- monoclinic copper indium aluminum oxide (CuIn₂Al₃O₈) (No. 8): LDA enthalpy of formation -2.50 eV atom⁻¹
- hexagonal yttrium cobalt boride (YCo₃B₂) (No. 191): PBE enthalpy of formation -0.49 eV atom⁻¹
- In3BN4 (P3m1): PW91 (remark: doubtful: it includes the strain energy of another functional's geometry) enthalpy of formation 0.24 eV atom⁻¹
- monoclinic lithium cobalt titanium fluoride (LiCoTi₂F₁₁) (No. 12): PBE+U enthalpy of formation -3.37 eV atom⁻¹
- tetragonal barium lead tin selenide (BaPbSn₂Se₆) (No. 123): PBE (remark: doubtful: it includes the strain energy of another functional's geometry) enthalpy of formation -0.41 eV atom⁻¹
- Na3RbF4 (Cmmm), Imma order with 42% unlike pairs: SevenNet-0 (machine-learned potential) enthalpy of formation -2.61 eV atom⁻¹
- ZrSnSi2O8 (Immm): SevenNet-0 (machine-learned potential) enthalpy of formation -2.42 eV atom⁻¹
- trigonal SnGeS₂Se₂ (No. 156): optB88-vdW enthalpy of formation -0.26 eV atom⁻¹